DFT results

When an As(O) center in wurtzite BeO (P63mc) (q = -1) is calculated with HSE06, the nearest-neighbor As–Be distance (3 Be atoms) is 1.94 Å, the harmonic arsenic–beryllium stretch constant for the 3 closest beryllium atoms is 16.4 eV/Å², the d(As–Be) for the 4th nearest Be atom is 1.97 Å and the As–Be stretching force constant for the 4th nearest Be atom is 13.7 eV/Å².

When a substrate-free HfO2 film 8 cation layers thick, cut parallel to the (112) plane of the tetragonal P42/nmc crystal (orientation given for a 3.6 × 3.6 × 5.2 Å bulk cell, 1 × 2 nitrogen atoms replacing 1 × 3 oxygen atoms per 36 Å² cell on each face) is calculated with PBEsol on r²SCAN+rVV10 geometries (remark: not checked against measurements; the film left that phase as it relaxed, and what it became depends on the search), the area-normalized excess energy ΔE/2A (average of both faces, relative to the crystal and free NH3 and H2O at 0 K) is 3.173 J/m^2, the relative energy ΔE with the bulk m-phase (P21/c) and isolated NH3 and H2O at 0 K as reference states is 1035.1 meV per cation, the total energy change from the clean film per replacement of 3 O by 2 N, with NH3 uptake and H2O release (exothermic if negative) is 3.336 eV and the absolute difference in E_vac between the top and bottom surfaces is 0.02 eV.

We ran HISS on an H interstitial near where Al2SiO5 meets the (0001) face of GaN (5.1 Å into the GaN from interface 2, the N face, (000-1), of GaN against Al2SiO5, bonded to 1 Ga + 1 N at charge +1, bonded to 3 Ga at charge -1) (remark: one site in one model; one charge is only metastable; the same calculation in HSE06 missed its lab check) and found that its Fermi level position above the GaN VBM where the stable charge state changes between +1 and 0 is 4.15 eV.

When gas-phase silyl group transfer between ZnCl2 and Si2H6 producing Zn(SiH3)Cl and SiH3Cl is calculated with CCSD(T)//ωB97X-D3(BJ) (remark: not checked against measurements; its basis overbinds saddles with such heavy atoms, so the barrier is probably too low), the activation enthalpy ΔH‡ at 298 K for the singlet pathway from isolated reactants is 123.4 kJ/mol.

We ran r²SCAN+rVV10 on wurtzite AlN co-doped with Si on 8.33% of cation sites and C on 8.33% of anion sites (relaxed lattice parameters and positions (zero stress), one Al44Si4C4N44 SQS, no configurational averaging) and found that its static relative permittivity ε_r normal to c at constant strain is 8.08 and its ε_∥(0) for E ∥ c at fixed strain is 9.65.

When an ordered monolayer of the aminosilane C15H35NSi (O-H* + R-SiMe2(NMe2) → O-SiMe2R* + HNMe2, R = undecyl) on OH-terminated α-quartz SiO2(0001) with 9.7 geminal OH groups per nm² (coverage 2.44 molecules nm⁻², 2 per surface cell) is calculated with r²SCAN+rVV10 on rev-vdW-DF2 geometries (remark: not checked against measurements), the reaction energy per molecule relative to the uncoated surface and gas-phase molecules (negative = favorable) is -1.19 eV.

When a vacancy of As next to interstitial H in zinc-blende GaAs (F-43m) (charge +1, spin 1/2, about Cs symmetry, nucleus: Ga with 4 As at 2.45 to 2.47 Å, 4.09 Å from the atom with the most spin, mean of 2 alike) is calculated with r²SCAN on HSE06 geometries (remark: this charge is never the stable one; the isotropic part lacks core polarization; in a test radical the isotropic part was over 25% off the all-electron value), the Fermi contact term for ⁶⁹Ga is 92.9 MHz and the Ga-69 dipolar hyperfine constant A_dip (A∥ = A_iso + 2A_dip) is 4.89 MHz.

We ran r²SCAN on the 12 non-hydroxyl O atoms (those within 4 Å of the defect) at interstitial H (charge -1; as a hydroxyl; nearest metals Ga at 2.5 Å, Zn at 2.6 Å, Zn at 2.7 Å, In at 2.7 Å and Zn at 2.8 Å) in a-InGaZnO4 obtained at a quenching rate of 270 K ps⁻¹ (remark: not checked against measurements; a learned potential made the glass; it may ionize in a larger cell; metals trap two of the electrons, and in HSE06 such forms are almost never as stable as charge +1; includes a lasting rearrangement of the glass; without the cell's charged background, about 0.2 eV higher per unit of positive charge) and found that its mean initial-state O 1s core-level shift (CLS) in binding energy vs. the same atoms without the defect is -0.07 eV.

When the band of the Ge-H stretch of GeH bonded to two Ge (one mode per cell) at the reacting site after the step H* + H* → H2(g) (with both atoms from the first of two neighbouring top atoms that aren't dimerised (GeH-H and GeH-H); each site atom also has an outer H) on hydrogen-covered 2×1 germanium (001) surface (supercell cross-section 2.6 nm²) is calculated with r²SCAN+rVV10 (remark: the product may have lower forms), the band position (harmonic approximation) is 2061 cm-1, the Morse-estimated fundamental ν_01 is 1981 cm-1 and the ω_harm (D in place of H) is 1467 cm-1.

We ran PBE0-D3(BJ) on gaseous Zn(tfac)2 (tfac: trifluoroacetylacetonato) and found that its coordination bond length Zn-O, central atom to ligand is 1.939 Å, its intrinsic atomic orbital charge on the central Zn is 1.54 e and its q(Zn) of the central atom from Bader analysis is 1.40 e.

When dissociative electron attachment to gas-phase GaH2(NH2) yielding GaH(NH2)⁻ + H is calculated with B2GP-PLYP-D3(BJ)//ωB97X-D3(BJ) (remark: not checked against measurements), the thermodynamic threshold (T = 0 K) is 2.29 eV.

When Gd-doped layered hexagonal AlN (33.3% of cation sites, layers held flat) (wz (0001) in-plane lattice, ε_∥ = -1%, 1 SQS, Al32Gd16N48) is calculated with HSE06 on r²SCAN+rVV10 geometries (remark: not checked against measurements; 4f levels left out), the valence band offset (this phase's VBM minus the wurtzite film's, aligned on the anions) is 0.41 eV and the conduction band minimum relative to that of the wurtzite film, aligned at the anions is -0.42 eV.

When F⁻-induced Si–Ge bond scission in the SiGe model cluster SiH2F-GeH3 in water (3 additional explicit H₂O, etchant at 1 mol L⁻¹, associative reaction path) is calculated with PBE0-D3(BJ)/SMD//B3LYP-D4 (remark: this method missed its lab check), the relative free energy of the product complex (PC) at 25 °C, with the sum of the isolated reactants set to zero is -70.7 kJ/mol.

We ran transition-state theory on r²SCAN+rVV10 on the reaction Si-O + HCl → Si-Cl + H-O of one molecule with one Si-O bond in PSG with a 1:8 P:Si atomic ratio (modeled as Si32P4O74) (scission of a representative 1.63 Å bond, with 4 O around the attacked silicon and 2 Si subtending 156° at the leaving oxygen) (remark: not checked against measurements; the glass is a bond-switching model; may be several orders of magnitude too high; the highest of 3 saddles; rough, as the saddle's unstable mode wasn't resolved; a higher saddle may lie on the way; no tunnelling or back reaction) and found that its decadic logarithm of the rate coefficient in s⁻¹ for a molecule in the site neighbouring the bond at 25 °C is -27.9 and its log10(r/s⁻¹) for the per-bond rate r at 25 °C and an equilibrium gas pressure of 1 bar is -28.0.

We ran r²SCAN+rVV10//rev-vdW-DF2 on cyclo[C(CH3)(SiH3)CHCHCHCH]* → MeCp* + SiH3* on Si-terminated PtSi(011) (b < a < c) (remark: not checked against measurements) and found that its reaction energy E_rxn, non-interacting separate adsorbates is -0.69 eV.

When Be on Zr's site in ZrO2 (P42/nmc) is calculated with HSE06 (remark: this charge state isn't settled), the nearest-neighbor Be-O distance (charge state +4) is 1.53 Å, the off-center displacement of Be (charge state +4) is 1.06 Å, the nearest-neighbor Be-O distance (charge state +3) is 1.57 Å, the off-center displacement of Be (charge state +3) is 0.83 Å, the nearest-neighbor Be-O distance (charge state -2) is 1.64 Å and the off-center displacement of Be (charge state -2) is 0.92 Å.

We ran r²SCAN+rVV10 on B-doped layered hexagonal GaN (4.17% of cation sites, layers held flat) (wz (0001) in-plane lattice, ε_∥ = -2%, 1 SQS, Ga46B2N48) and found that its cell volume divided by the number of cation sites is 22.85 Å³, its c/a ratio is 1.792 and its average in-plane normal stress, (σ_1 + σ_2)/2, tension positive is -20.9 GPa.

When HI adsorbed on Rh(111) is calculated with detailed balance with unit sticking on optB88-vdW//rev-vdW-DF2 (remark: the same calculation in rev-vdW-DF2 missed its lab check on binding energies; some starts fell apart, so it may be short-lived), the log10 of the thermal desorption rate constant k_des in s⁻¹ at 200 °C is 6.7, the log10 of the thermal desorption rate constant k_des in s⁻¹ at 300 °C is 8.0 and the log10 of the thermal desorption rate constant k_des in s⁻¹ at 400 °C is 8.9.

We ran r²SCAN molecular dynamics on a recoiling Si atom in cubic Si (Fd-3m) (PKA bonded to 4 Si, 144-atom supercell, T = 0 K, recoil about 3° off [221] and 19° from the direction to a bonded neighbor, impact parameter 0.8 Å with the Si atom 2.2 Å ahead, single trajectory at a PKA energy of 15.7 eV) and found that its time at which the potential energy reaches its maximum is 91.2 fs, its displacement of the primary knock-on atom from its lattice site at maximum potential energy is 2.31 Å and its minimum Si–Si pair separation r_min attained in the simulation box is 1.66 Å.

When a surface Cu atom (bonded to 9 Cu, and to C of the adsorbate; level with the adsorbate-free surface's top heavy atom; one of 3 alike) beside intact adsorbed CN on clean (111) surface of copper (θ = 1.14 nm⁻²) is calculated with RPBE ΔSCF on r²SCAN+rVV10 geometries (remark: its lab check passed, but had no case like this), the binding energy E_b of the copper 2p3/2 level with respect to the Fermi energy after calibration to one experimental line is 932.80 eV and the XPS chemical shift of Cu 2p3/2 from the substrate component is -0.01 eV.

We ran transition-state theory on HSE06-D3(BJ)//r²SCAN+rVV10 on the reaction SiMe2(NMe2)2 → SiMe2(NMe2)* + NMe2* (SiMe2(NMe2)2 = bis(dimethylamino)dimethylsilane) on a-TiO2 with a surface OH coverage of 4.1 per nm² (A = 1.46 nm², P = 10 Pa) (remark: r2SCAN+rVV10 missed its lab check on sticking probabilities; a lower path may exist; one patch of a glass that a learned potential made; the product can fall back, so it assumes a further step that takes 1 s; with estimated vibrations) and found that its log10 of the net rate per site in s⁻¹ at 150 °C, ignoring competing reactions is -3.3, its log10 of the net rate per site in s⁻¹ at 250 °C, ignoring competing reactions is -4.3, its log10 of the net rate per site in s⁻¹ at 350 °C, ignoring competing reactions is -6.5 and its log10 of the net rate per site in s⁻¹ at 450 °C, ignoring competing reactions is -8.1.

When the reaction HBr* → Br* + H* on Mo/N-terminated β-Mo2N(001) is calculated with optB88-vdW//rev-vdW-DF2 (remark: the same calculation in rev-vdW-DF2 missed its lab check; the saddle is mainly another motion than the bond's breaking), the E_a from the adsorbed reactant is 0.03 eV and the transition-state energy relative to the gas-phase reactant is -0.55 eV.

When Ga in place of one W atom 2.2 Å below the W(110) surface is calculated with RPBE on rescaled rev-vdW-DF2 geometries (remark: the same calculation in rev-vdW-DF2 missed its lab check on pure metals), the formation energy of substitutional Ga at the W site relative to GaH3(g) − 3/2 H2(g) and W(s) is -0.22 eV and the impurity segregation energy, E(this site) − E(same site type 4.4 Å deep) is 0.16 eV.

When the H-transfer step from adsorbed CH3C(N)NH2 to the Co(0001) surface, CH3C(N)NH2* → CH3C(N)NH* + H* is calculated with harmonic transition-state theory on RPBE//rev-vdW-DF2, the decadic logarithm of the forward rate coefficient in s⁻¹ at 200 °C is 0.4, the decadic logarithm of the forward rate coefficient in s⁻¹ at 300 °C is 2.5, the decadic logarithm of the forward rate coefficient in s⁻¹ at 400 °C is 4.0 and the common logarithm of the rate constant of the back reaction in s⁻¹ per site, at 300 °C and unit coverages is 4.5.

When subsurface fluorine occupying an interstitial position in Si-terminated tetragonal MoSi2(112) (F areal density 1.2 nm⁻², energetically preferred site between 2.15 and 4.3 Å deep) is calculated with rev-vdW-DF2, the maximum displacement of the host atoms is 0.94 Å and the deformation energy E_def of the host lattice is 2.20 eV.

We ran CCSD(T)//ωB97X-D3(BJ) on the electron-induced heterolytic dissociation PtCl(CO) → PtCl⁻ + CO⁺ in the gas phase (remark: not checked against measurements) and found that its thermodynamic threshold (T = 0 K) is 14.17 eV.

We ran TASK on a Si dangling bond (backed by three Si, a centre of the Pb family) near the interface of HfO2 on SiO2 on Si(110) (0.9 Å above the lower Si(110)/SiO2 interface, in the Si, interface 4) (remark: one site in one model; one charge is only metastable; the same calculation in HSE06 failed its lab check) and found that its energy of the +1/0 charge transition level above the valence-band maximum of silicon is -0.14 eV.

When breakdown of RuO(OH) already adsorbed on ruthenium (10-15) into RuO* and OH* is calculated with r²SCAN+rVV10//rev-vdW-DF2 (remark: this method puts whole depositions too far uphill), the reaction energy E_rxn, non-interacting separate adsorbates is -0.47 eV.

We ran r²SCAN+rVV10 on rutile TiO2 with 2 Sc for Ti and 1 O vacancy in 8 formula units (lowest arrangement found, (101) film clamped to the lattice of SnO2, space group P1, the ideal rutile cell's axes) (remark: not checked against measurements) and found that its unit cell parameter a is 4.729 Å, its b is 4.750 Å, its c is 3.037 Å, its formula-unit volume is 34.01 Å³ and its largest absolute difference between a cell angle and 90° is 3.8 °.

When antipolar orthorhombic (Pbca) HfO2 with V on 3.12% of the cation sites and N on 1.56% of the anion sites (stress-free, one quasi-random Hf31VO63N cell) is calculated with r²SCAN+rVV10, the V effective coordination number is 3.6, the mean interatomic distance from V to its bonded neighbors is 1.858 Å, the Hf effective coordination number is 6.8, the mean interatomic distance from Hf to its bonded neighbors is 2.133 Å, the O effective coordination number is 3.5 and the mean interatomic distance from O to its bonded neighbors is 2.129 Å.

When CHF3 on unpassivated NiAl(110) (associative (non-dissociative) adsorption at 1.08 nm⁻²) is calculated with r²SCAN+rVV10 (remark: this method missed its lab check), the energy of adsorption, negative when adsorption is favorable is -0.21 eV.

We ran ωB97X-D3(BJ) on gaseous SCl⁺ (triplet, cation of: sulfur monochloride) and found that its q_Hirshfeld(S) is 0.61 e, its q_Hirshfeld(Cl) is 0.39 e, its Hirshfeld spin population ρ_spin(S) is 1.49 and its Hirshfeld spin population ρ_spin(Cl) is 0.51.